We ran DFT-PBEsol on the (101) facet of gamma-ZrH (8.2 Å thick) (remark: doubtful: it includes the strain energy of another functional's geometry) and found that its specific surface energy is 1.7 J/m^2.
When the (001) facet of thenardite (Na2SO4) (Fddd) (6.2 Å thick) is calculated with DFT-PBE, the calculated lowest direct band-gap energy E_dir is 4.638 eV.